adsorbed Au monomer at a type-B step (triangular microfacet) on Hf(0001) by RPBE → total-energy difference, adatom at the base of the step minus adatom on the terrace -0.129 eV
Zn at the Σ11 (332)[1-10] symmetric tilt grain boundary in fcc Cu, 0.83 solute atoms per nm² by r2SCAN (remark: this method missed its lab check) → segregation energy at the most stable site, relative to the most stable site in bulk Cu (negative = bound) -0.13 eV
O_i near the SiO₂/Al₀.₂₅Ga₀.₇₅N interfaces (polar faces of Al₀.₂₅Ga₀.₇₅N), 0.3 Å into the amorphous SiO2 from interface 2, the N face, (000-1), of Al0.25Ga0.75N against SiO2, bonded to 1 Ga + 1 O + 1 Si at charge +2, bonded to 1 Ga + 1 Si at charge -2 by HSE06 (remark: one site in one model; the defect moves or rebonds away from this site) → net spin moment of the cell at charge +1 1 μB, nearest-neighbour distance of the O atom (O–Si), q = +1 1.650 Å, partial charge of the oxygen atom from intrinsic atomic orbitals, charge state +1 -0.68 e, maximum on-site spin moment from Hirshfeld partitioning, on O, charge state +1 0.53 μB
amorphous indium zinc oxide with an atomic In:Zn ratio of 1:3, O atom (bonded to 1 In and 3 Zn; 3.08 Å from the defect) at interstitial H (charge +1; as a hydroxyl; nearest metals Zn at 2.3 Å, In at 2.5 Å, In at 2.5 Å, In at 2.7 Å and In at 2.8 Å) by r2SCAN (remark: such values missed their lab check; a learned potential made the glass; the sign means little, as η is near 1) → ¹⁷O quadrupolar coupling constant C_Q 1.59 MHz, ηQ 0.98
amorphous indium zinc oxide with an atomic In:Zn ratio of 2:1, Zn atom (bonded to 4 O; to 5 O without the defect; 1.85 Å from the defect) at an O vacancy (charge +2; the missing O was bonded to 1 In and 3 Zn; nearest metals Zn at 1.8 Å, Zn at 2.0 Å, In at 2.7 Å, Zn at 2.7 Å and In at 3.3 Å) by LAK on r²SCAN geometries (remark: such values missed their lab check; a learned potential made the glass) → C_Q(⁶⁷Zn) 17.2 MHz
gaseous SnEt2Cl, name: chlorodiethyltin by binary-encounter-Bethe (BEB) theory on G0W0 levels//ωB97X-D3(BJ) (remark: this method missed its lab check) → peak electron-impact TICS 20.4 Å²
bare Al(111), band of the skeletal bend at C bonded to Mo and O (mixed with the skeletal bend at Mo bonded to three Al and five C; the 2nd highest in wavenumber of 4 such; 4 modes per cell) at the reacting site after the step Mo(CO)6 → Mo(CO)5* + CO*, 1.1 nm² cell by r²SCAN+rVV10 (remark: the product may have lower forms) → contribution of the assigned motion to the band 66 %
w-AlN, Ge_Al-Si_Al, charge +1, spin 1/2, about Cs symmetry, nucleus: Al with 4 N at 1.88 to 1.90 Å, 3.16 Å from the atom with the most spin, mean of 2 alike by r²SCAN on HSE06 geometries (remark: this charge is never the stable one; the isotropic part lacks core polarization) → a_iso(²⁷Al) 12.8 MHz, ²⁷Al anisotropic hyperfine constant b (A∥ = a + 2b) 0.75 MHz
hexagonal GaN, Fe_Ga-Liᵢ, charge 0, spin 2, about Cs symmetry, nucleus: Ga with 4 N at 1.91 to 1.97 Å, 3.19 Å from the atom with the most spin by HSE06 (remark: the isotropic part lacks core polarization) → smallest-magnitude principal value of the ⁶⁹Ga hyperfine tensor 8.02 MHz, intermediate-magnitude principal value of the ⁶⁹Ga hyperfine tensor 8.70 MHz, ⁶⁹Ga principal hyperfine coupling constant (largest in magnitude) 10.8 MHz
amorphous indium gallium zinc oxide with an atomic ratio of In:Ga:Zn = 1:2:1, In atom (bonded to 6 O; to 5 O without the defect; 3.18 Å from the defect) at interstitial H (charge -1; as a hydroxyl; nearest metals In at 2.7 Å, In at 2.9 Å, Ga at 3.1 Å, Ga at 3.2 Å and In at 3.2 Å) by HSE06 on r²SCAN geometries (remark: such values missed their lab check, which had only other elements; a learned potential made the glass; metals trap two of the electrons, and in HSE06 such forms are almost never as stable as charge +1; includes a lasting rearrangement of the glass) → ¹¹⁵In NMR quadrupolar coupling parameter C_Q 213 MHz
HCO_ad on the molybdenum (321) facet already bearing Cp ligands at a surface density of 2.4 nm⁻², in-plane cell area 1.67 nm² by rev-vdW-DF2 (remark: this method missed its lab check on clean surfaces; the layer rearranges into a lower form than its reference; the clean surface's cell may differ in width) → change in adsorption energy relative to the clean surface (positive = weaker binding) 0.14 eV
gas-phase ligand exchange TiCpCl3 + AlH3 → TiHCl3 + AlH2Cp by transition-state theory with Eckart tunneling on ωB97M-V//ωB97X-D3(BJ) (remark: not checked against measurements; in ωB97M-V at 300 °C it's limited by the products' separation, so only an upper bound; one step's saddle wasn't found in DFT) → log10 of the ratio of reaction rate to collision rate at 100 °C in the high-pressure limit -13.3, log10 of the ratio of reaction rate to collision rate at 200 °C in the high-pressure limit -10.2, log10 of the ratio of reaction rate to collision rate at 300 °C in the high-pressure limit -8.4, log10 of the ratio of reaction rate to collision rate at 400 °C in the high-pressure limit -7.6